First-principles data

| formula | symmetry | theory | result |
|---|---|---|---|
| Cu₂Au₅Al | Pbam | r²SCAN | resistivity times mean free path along worst axis 11.5 ×10⁻¹⁶ Ω m² |
| ErPtSn | P-62m | r²SCAN | resistivity times mean free path along worst axis 48.1 ×10⁻¹⁶ Ω m² |
| Ti₂Ir₅Pt | Pbam | r²SCAN | resistivity times mean free path along worst axis 15.2 ×10⁻¹⁶ Ω m² |
| La₄Ag₂Au₅ | P2/m | r²SCAN | resistivity times mean free path along worst axis 19.0 ×10⁻¹⁶ Ω m² |
| Sr₃Pd₃Cu₂ | Cmcm | r²SCAN | resistivity times mean free path along worst axis 27.7 ×10⁻¹⁶ Ω m² |
| Y₄Pt₃Ga₁₆ | P4/mmm | r²SCAN | resistivity times mean free path along worst axis 58.8 ×10⁻¹⁶ Ω m² |
| Fe₃Pt₇ | C2/m | r²SCAN | resistivity times mean free path along worst axis 19.7 ×10⁻¹⁶ Ω m²; spin polarisation of current 68 % |
| Mg₄PtBi | C2/c | r²SCAN | resistivity times mean free path along worst axis 29.4 ×10⁻¹⁶ Ω m² |